Crystal, Case, Functional, Remark, "Average anion displacement during polarization switching, measured against the cations [Å]", Effective charge per anion over the polarization reversal path [e]
Al-substituted polar orthorhombic HfO2 with Al on 12.5% of cation sites and 3.12% of the O sites vacant to compensate it, "(111) film, 0% biaxial strain, Hf28Al4O62 SQS cell, homogeneous polarization switching via Pbcm with O crossing the cation planes", r²SCAN+rVV10, a more distorted form of the stress-free polar phase is lower, 0.872, -2.03
HfO2 (Pca2₁) doped with Sn at 6.25% of the cation sublattice, "ε = 0% (biaxial), (001) film, Hf30Sn2O64 SQS supercell, uniform P reversal, spacer and polar layers trading places", r²SCAN+rVV10, -, 0.561, -1.94
Y-substituted polar orthorhombic HfO2 with Y on 6.25% of cation sites and 1.56% of the O sites vacant to compensate it, "(001) film, 0% biaxial strain, Hf30Y2O63 SQS cell, homogeneous polarization switching via Pbcm with O crossing the cation planes", r²SCAN+rVV10, -, 0.705, -2.03
In-substituted polar orthorhombic HfO2 with In on 6.25% of cation sites and 1.56% of the O sites vacant to compensate it, "ε = +2% (biaxial), (111) film, Hf30In2O63 SQS supercell, uniform P reversal, spacer and polar layers trading places", r²SCAN+rVV10, -, 0.507, -1.93
polar orthorhombic (Pca21) Hf0.75Zr0.25O2 with Si on 6.25% of the cation sites, "stress-free, one quasi-random Hf23Zr7Si2O64 cell, uniform polarization reversal with the polar and spacer layers swapping roles", r²SCAN+rVV10, -, 0.440, -1.92
ferroelectric orthorhombic HfO2 (space group Pca21) with 3.12% of the anion sites occupied by N and 3.12% by F, "polarization flipped uniformly in a stress-free Hf32O60N2F2 cell, Pbcm route with oxygen moving to the other side of the cation planes", r²SCAN+rVV10, -, 0.703, -1.98
Sc-substituted polar orthorhombic HfO2 with Sc on 12.5% of cation sites and 3.12% of the O sites vacant to compensate it, "Hf28Sc4O62 SQS (one configuration), (001) film strained biaxially by -2%, collective polarization reversal, o-t-o path", r²SCAN+rVV10, the tetragonal structure is distorted, 0.479, -2.02
Ga-substituted polar orthorhombic ZrO2 with Ga on 6.25% of cation sites and 1.56% of the O sites vacant to compensate it, "ε = -1% (biaxial), (001) film, Zr30Ga2O63 SQS supercell, uniform P reversal, spacer and polar layers trading places", r²SCAN+rVV10, -, 0.488, -2.01
polar o-ZrO2 co-doped on the cation sublattice with La (6.25%) and Ta (6.25%), "(001) film, -2% biaxial strain, Zr28La2Ta2O64 SQS cell, homogeneous polarization switching via Pbcm with O crossing the cation planes", r²SCAN+rVV10, -, 0.708, -1.96
Hf0.5Zr0.5O2 in the polar orthorhombic Pca2_1 structure with Se substituted on 3.12% of the anion sites, "all stresses relaxed to zero, one SQS model Hf16Zr16O62Se2, homogeneous (not domain-wall) switching with polar and spacer layers swapped", r²SCAN+rVV10, -, 0.638, -1.95
polar o-HfO2 co-doped on the cation sublattice with Ca (6.25%) and Nb (12.5%), "cell relaxed to zero stress, single Hf26Nb4Ca2O64 SQS, all units switched together via the tetragonal structure", r²SCAN+rVV10, the tetragonal structure is distorted, 0.559, -1.96
Sc-substituted polar orthorhombic HfO2 with Sc on 6.25% of cation sites and 1.56% of the O sites vacant to compensate it, "(001) film, -2% biaxial strain, Hf30Sc2O63 SQS cell, homogeneous polarization switching via Pbcm with O crossing the cation planes", r²SCAN+rVV10, -, 0.690, -1.97
polar o-Hf0.5Zr0.5O2 co-doped on the cation sublattice with Ca (3.12%) and Ta (6.25%), "zero stress, one Zr15Hf14Ta2CaO64 SQS supercell, coherent switching, oxygen moving across the cation planes, Pbcm pathway", r²SCAN+rVV10, -, 0.691, -2.03
polar orthorhombic (Pca21) Hf0.5Zr0.5O2 with Mg on 6.25% of the cation sites and compensating vacancies on 3.12% of the O sites, "(111) film at 0% biaxial strain, one quasi-random Hf15Zr15Mg2O62 cell, uniform polarization reversal through the tetragonal structure", r²SCAN+rVV10, the tetragonal structure is distorted, 0.496, -1.98
Gd-substituted polar orthorhombic HfO2 with Gd on 6.25% of cation sites and 1.56% of the O sites vacant to compensate it, "(001) film, +2% biaxial strain, Hf30Gd2O63 SQS cell, homogeneous polarization switching via Pbcm with O crossing the cation planes", r²SCAN+rVV10, -, 0.728, -2.09
polar o-ZrO2 co-doped on the cation sublattice with Al (6.25%) and W (3.12%), "all stresses relaxed to zero, one SQS model Zr29Al2WO64, homogeneous (not domain-wall) switching with polar and spacer layers swapped", r²SCAN+rVV10, -, 0.435, -1.94
wurtzite-type AlN with beryllium substituted on 12.5% and titanium on 12.5% of the cation sites, "zero stress, single Al36Be6Ti6N48 SQS, homogeneous polarization switching via the nonpolar h-BN-like phase", r²SCAN+rVV10, -, 1.115, -2.98
wurtzite-type AlN with zinc substituted on 4.17% and tin on 4.17% of the cation sites, "zero stress, single Al44Zn2Sn2N48 SQS, homogeneous polarization switching via the nonpolar h-BN-like phase", r²SCAN+rVV10, -, 1.191, -2.97
"Pca2₁ Hf0.5Zr0.5O2:N (3.12% anion-site substitution, 1.56% of O sites vacant for charge compensation)", "ε = -2% (biaxial), (111) film, Hf16Zr16O61N2 SQS supercell, uniform P reversal, spacer and polar layers trading places", r²SCAN+rVV10, -, 0.570, -2.00
Ca-substituted polar orthorhombic Hf0.75Zr0.25O2 with Ca on 3.12% of cation sites and 1.56% of the O sites vacant to compensate it, "zero stress, one Hf23Zr8CaO63 SQS supercell, coherent switching, oxygen moving across the cation planes, Pbcm pathway", r²SCAN+rVV10, -, 0.697, -2.02
polar orthorhombic (Pca21) Hf0.5Zr0.5O2 with Y on 12.5% of the cation sites and Mo on 6.25% of the cation sites, "stress-free, one quasi-random Hf13Zr13Y4Mo2O64 cell, uniform polarization reversal with the polar and spacer layers swapping roles", r²SCAN+rVV10, -, 0.508, -1.96
Hf0.75Zr0.25O2 (Pca2₁) doped with Ti at 6.25% of the cation sublattice, "all stresses relaxed to zero, one SQS model Hf23Zr7Ti2O64, homogeneous (not domain-wall) switching with polar and spacer layers swapped", r²SCAN+rVV10, -, 0.567, -1.96
polar orthorhombic (Pca21) HfO2 with Gd on 12.5% of the cation sites and compensating vacancies on 3.12% of the O sites, "(111) film at -2% biaxial strain, one quasi-random Hf28Gd4O62 cell, uniform polarization reversal with oxygen crossing the cation planes, through Pbcm", r²SCAN+rVV10, -, 0.769, -2.01
Cr-substituted polar orthorhombic HfO2 with Cr on 12.5% of cation sites and 3.12% of the O sites vacant to compensate it, "cell relaxed to zero stress, single Hf28Cr4O62 SQS, all units switched together via the tetragonal structure", r²SCAN+rVV10, the tetragonal structure is distorted, 0.446, -1.92